First-principles data

We ran RPBE on a regular Si-O bond near the interface of nitrided SiO2 on Si(001) (0.9 Å into the amorphous SiO2 from interface 1, total charge 0, reaction: among the atoms of Si-O + H2, a step that breaks H-H and forms Si-H and O-H) (remark: one path at one site in one model; not checked against measurements) and found that its energy change of the reaction (products minus reactants) is 2.38 eV.